Ba2LaFe3O9 (space group P-3m1), neutral O vacancy (site 1 of 2), 45-atom cell
functional: DFT (PBEsol)
DOS near EF (about ±0.4 eV): 0.356 states/eV per atom
degree of spin polarisation around EF: -47.26 %
net spin magnetic moment per cell: 30.48 Bohr magnetons
largest atomic spin magnetic moment: 2.882 Bohr magnetons

Au6AgSn5 (space group Pm)
functional: hybrid DFT (HSE06)
DOS near EF (about ±0.4 eV): 0.322 states/eV per atom

Mo2GaC MAX phase (space group P63/mmc)
functional: r2SCAN-L
DOS near EF (about ±0.4 eV): 0.599 states/eV per atom

φ-Mn3Al10, Ag-for-Mn substitution (Ag_Mn), sublattice concentration 1/6
functional: DFT-LDA
DOS near EF (about ±0.4 eV): 0.549 states/eV per atom
degree of spin polarisation around EF: -0.69 %
net spin magnetic moment per cell: 2.507 Bohr magnetons
largest atomic spin magnetic moment: 0.662 Bohr magnetons

Mg3Zr2Ga3 (space group Pmmm)
functional: DFT (r2SCAN)
DOS near EF (about ±0.4 eV): 0.329 states/eV per atom

Rh2Si (space group Pnma), Ga substituting for Si, 1 in 8
functional: DFT (r2SCAN)
DOS near EF (about ±0.4 eV): 0.640 states/eV per atom

MgScRh4 (space group F-43m), Li-for-Mg substitution (Li_Mg), sublattice concentration 1/4
functional: r2SCAN+rVV10
DOS near EF (about ±0.4 eV): 0.824 states/eV per atom

Heusler Co2MnGa (space group Fm-3m), Pb substituting for Ga, 1 in 8
functional: DFT (PBEsol)
DOS near EF (about ±0.4 eV): 0.689 states/eV per atom
degree of spin polarisation around EF: 54.07 %
largest atomic spin magnetic moment: 2.795 Bohr magnetons

Rh2In5 (space group C2/m), neutral missing In atom (v_In) (14-fold site), 28-atom supercell
functional: HISS
DOS near EF (about ±0.4 eV): 0.249 states/eV per atom

La2AuZnSi2 (space group P-6m2), neutral Au vacancy, 24-atom cell
functional: WC
DOS near EF (about ±0.4 eV): 0.678 states/eV per atom

Ca2RhPt3Sn4 (space group P-4m2)
functional: r2SCAN+D3(BJ)+SOC
DOS near EF (about ±0.4 eV): 0.437 states/eV per atom

Co16Ga15Ni (space group Fm-3m)
functional: r2SCAN+rVV10
DOS near EF (about ±0.4 eV): 0.583 states/eV per atom

Ti2TaB6 (space group P-31m), neutral H interstitial (H_i), 27-atom supercell
functional: TASK
DOS near EF (about ±0.4 eV): 0.208 states/eV per atom

Na3HgF6 (space group R3)
functional: WC
remark: doubtful: the average over energy may be far from the value at the Fermi level itself, and can even change the other way
DOS near EF (about ±0.4 eV): 0.549 states/eV per atom

Ti5Te8 (space group C2/m)
functional: DFT (PBEsol)
DOS near EF (about ±0.4 eV): 0.725 states/eV per atom

SnPt11Al4 (space group Pm), dopants close together
functional: DFT-LDA
DOS near EF (about ±0.4 eV): 0.256 states/eV per atom

Y4InSe3 (space group I4/mmm), P-for-Se substitution (P_Se) (site 2 of 2), sublattice concentration 1/15
functional: optB88-vdW
DOS near EF (about ±0.4 eV): 0.316 states/eV per atom

Rb2VCl5Br (space group I4mm), In-for-vanadium substitution (In_V), sublattice concentration 1/4
functional: HSE12
DOS near EF (about ±0.4 eV): 0.003 states/eV per atom
net spin magnetic moment per cell: 2 Bohr magnetons
largest atomic spin magnetic moment: 0.993 Bohr magnetons

V15Ru (space group Pm-3m), Cr-for-vanadium substitution (Cr_V) (site 4 of 4), sublattice concentration 1/30
functional: DFT-LDA
DOS near EF (about ±0.4 eV): 1.410 states/eV per atom

TiWMo2Si8 (space group P4/mmm), Ag-for-Mo substitution (Ag_Mo), sublattice concentration 1/8
functional: r2SCAN+rVV10
DOS near EF (about ±0.4 eV): 0.237 states/eV per atom

B2 CoGa (space group Pm-3m)
functional: PBEsol+SOC
DOS near EF (about ±0.4 eV): 0.628 states/eV per atom

Hf3ZrC4 (space group P4/mmm), Sc substituting for Hf (site 1 of 2), 1 in 12
functional: DFT (PBEsol)
DOS near EF (about ±0.4 eV): 0.168 states/eV per atom

YFe2Ga2C (space group P4/mmm)
functional: DFT (r2SCAN)
remark: doubtful: a missing or small moment may come from starting with too little spin, or none
DOS near EF (about ±0.4 eV): 0.525 states/eV per atom

TaIrCu4 (space group F-43m)
functional: mBEEF
DOS near EF (about ±0.4 eV): 0.332 states/eV per atom

AlB2-type TiB2, Pt-for-Ti substitution (Pt_Ti), sublattice concentration 1/8
functional: DFT (r2SCAN)
DOS near EF (about ±0.4 eV): 0.185 states/eV per atom

BaMg5Ga2 (space group Immm), neutral missing Mg atom (v_Mg) (9-fold site), 32-atom supercell
functional: DFT-LDA
DOS near EF (about ±0.4 eV): 0.455 states/eV per atom

HfZr2MoN4 (space group P3m1), C-for-N substitution (C_N) (next to 3 Hf and 3 Mo), sublattice concentration 1/16
functional: optB88-vdW
DOS near EF (about ±0.4 eV): 0.498 states/eV per atom

Sc2TeSe (space group R3m)
functional: hybrid DFT (HSE06)
DOS near EF (about ±0.4 eV): 0.334 states/eV per atom

Ti8C4N (space group R-3m), Mn substituting for Ti (4-fold site), 1 in 16
functional: DFT (r2SCAN)
DOS near EF (about ±0.4 eV): 0.467 states/eV per atom
degree of spin polarisation around EF: 4.94 %
net spin magnetic moment per cell: 3.146 Bohr magnetons
largest atomic spin magnetic moment: 2.786 Bohr magnetons

Co5Al (space group P-62m)
functional: DFT-LDA
DOS near EF (about ±0.4 eV): 1.273 states/eV per atom
degree of spin polarisation around EF: -51.73 %
largest atomic spin magnetic moment: 1.353 Bohr magnetons

ZrTa5Al2C4 (space group P-3m1), Ti substituting for Ta (site 3 of 3), 1 in 20
functional: hybrid DFT (HSE06)
DOS near EF (about ±0.4 eV): 0.229 states/eV per atom

NbPd9Ag2 (space group P4/mmm), Li-for-Ag substitution (Li_Ag), sublattice concentration 1/4
functional: DFT-LDA
DOS near EF (about ±0.4 eV): 0.847 states/eV per atom